First-principles data

rutile TiO2 in P42/mnm, Mg on Ti's site next to Mg on Ti's site, charge -1, spin 1/2, about C1 symmetry, nucleus: Ti with 6 O at 1.73 to 2.14 Å, 3.98 Å from the atom with the most spin / r2SCAN on HSE06 geometries (remark: this charge is never the stable one) / quadrupole coupling constant eQV_zz/h for titanium-47: -30.4 MHz / spin density integrated over the atom's Voronoi cell: 0.000 electrons